PBEsol+U run on gallium tantalate (F-43m) finished: volume = 25.1 Å³/atom